DFT results

Task: estimate the PBE+D3(BJ) result for a 2D form of MoSeTe (No. 160) (2-layer-thick film).
Answer: average nearest-neighbour interatomic distance 2.595 Å, thickness excluding van der Waals radii 10.05 Å and mean spacing of neighbouring layers 6.563 Å

Task: estimate the PBE result for the (10-10) face of AgAl (No. 164) (film 5.1 angstroms in thickness).
Answer: average nearest-neighbour interatomic distance 2.675 Å, film thickness (nucleus to nucleus) 3.486 Å and shortest nearest-neighbor distance 2.668 Å

Task: estimate the PBE result for the (0 1 0) face of BiSb3SeTe5 (No. 8) (film 4.3 angstroms in thickness).
Answer: average nearest-neighbour interatomic distance 2.757 Å, film thickness (nucleus to nucleus) 4.617 Å and shortest nearest-neighbor distance 2.583 Å

Q: What does PBEsol give for the (0 1 0) face of ordered Zr0.5Ti0.5Si2 (No. 38) (film 5.4 angstroms in thickness)?
A: The average nearest-neighbour interatomic distance is 2.507 Å, the film thickness (nucleus to nucleus) is 3.878 Å and the shortest nearest-neighbor distance is 2.384 Å.

Task: estimate the PBEsol result for the (1 0 0) face of BaAl4 (No. 139) (film 9.0 angstroms in thickness).
Answer: average nearest-neighbour interatomic distance 2.835 Å, film thickness (nucleus to nucleus) 7.014 Å and shortest nearest-neighbor distance 2.647 Å

Q: What does LDA give for the (0 1 0) face of orthorhombic NiGe (film 6.8 angstroms in thickness)?
A: The average nearest-neighbour interatomic distance is 2.297 Å, the film thickness (nucleus to nucleus) is 5.133 Å and the shortest nearest-neighbor distance is 2.286 Å.

Task: estimate the PBE result for the (010) surface of ZrGeSi (Fdd2) (9.1 Å film).
Answer: average nearest-neighbour interatomic distance 2.613 Å, film thickness (nucleus to nucleus) 6.897 Å and shortest nearest-neighbor distance 2.532 Å

Q: What does r²SCAN give for the (11-20) face of NaCrSe2 (No. 166) (film 7.3 angstroms in thickness)?
A: The average nearest-neighbour interatomic distance is 2.568 Å, the film thickness (nucleus to nucleus) is 5.816 Å and the shortest nearest-neighbor distance is 2.418 Å.

Task: estimate the PBE result for the (1 0 0) face of NbMo (No. 65) (film 9.7 angstroms in thickness).
Answer: average nearest-neighbour interatomic distance 2.704 Å, film thickness (nucleus to nucleus) 7.987 Å and shortest nearest-neighbor distance 2.642 Å

Q: What does PBEsol give for the (0 0 1) face of HfZr2N3 (No. 71) (film 19.3 angstroms in thickness)?
A: The average nearest-neighbour interatomic distance is 2.216 Å, the film thickness (nucleus to nucleus) is 17.41 Å and the shortest nearest-neighbor distance is 2.137 Å.

Task: estimate the PBE result for the (0 0 1) face of RuRh (No. 12) (film 13.8 angstroms in thickness).
Answer: average nearest-neighbour interatomic distance 2.637 Å, film thickness (nucleus to nucleus) 12.50 Å and shortest nearest-neighbor distance 2.589 Å

Task: estimate the PBEsol result for the (1 0 0) face of ordered VSe0.5S0.5 (No. 59) (film 4.8 angstroms in thickness).
Answer: average nearest-neighbour interatomic distance 2.281 Å, film thickness (nucleus to nucleus) 3.688 Å and shortest nearest-neighbor distance 2.171 Å